Computed values

formula  symmetry  case  method  remark  result
4H-SiC  P63mc  interstitial N next to interstitial N, 4H polytype, charge +1, spin 1/2, about C1 symmetry, nucleus: Si with 4 C at 1.85 to 1.90 Å, 2.77 Å from the atom with the most spin  DD-PBE0 on HSE06 geometries  this charge is never the stable one  N↑ − N↓ in the atom's Voronoi cell 0.062 electrons
diamond cubic Si  -  pair made of an oxygen interstitial and a carbon interstitial, charge +1, spin 1/2, about Cs symmetry, nucleus: Si with 4 Si at 2.33 to 2.36 Å, 5.15 Å from the atom with the most spin, mean of 2 alike  r2SCAN on HSE06 geometries  sensitive to the k-mesh  N↑ − N↓ in the atom's Voronoi cell 0.017 electrons
monoclinic HfO₂  #14  pair made of a hydrogen interstitial and an oxygen monovacancy, charge -2, spin 1/2, on the O site with 4 Hf at a mean 2.20 Å, about C1 symmetry, nucleus: Hf with 6 O at 2.06 to 2.26 Å, 3.38 Å from the atom with the most spin  HSE06  -  N↑ − N↓ in the atom's Voronoi cell 0.123 electrons; Ns↑ − Ns↓ in the atom's PAW sphere 0.003 electrons; integrated p spin density inside the atomic PAW sphere 0.004 electrons; d-orbital spin population in the atom's PAW sphere 0.072 electrons